DFT results

Pb3 Te5 Zn2 in No. 8 by PET-OMat-S (machine-learned potential) (remark: doubtful: it relaxed to a cell whose proportions differ from the given one's by over 8%) -> shear modulus (Hill average) 8.74 GPa, Young's modulus (Hill average) 23.12 GPa, Poisson's ratio (Hill average) 0.322, longitudinal speed of sound in a polycrystal 2.274 km/s, transverse speed of sound in a polycrystal 1.165 km/s, elastic Debye temperature 117.9 K
Cr2B3 in Cmcm by PBEsol+DMFT -> calculated band gap 0.00 eV
Mn4AgC2As in P-6m2 by r2SCAN (remark: doubtful) -> density of states within about 0.2 eV of the Fermi level 0.360 states/eV per atom
Ni2 Si2 U1 in No. 139 by PBEsol -> net moment 0.00 μB per atom